First-principles data

PBE0-D3(BJ)//ωB97X-D3(BJ) run on gas-phase dissociative ionization e⁻ + Co(CO)(NO)(CNMe) → Co(NO)(CNMe)⁺ + CO + 2 e⁻, CNMe: methyl isocyanide (remark: not checked against measurements; a ground state's spin is unsure) finished: 0 K thermochemical threshold energy = 7.70 eV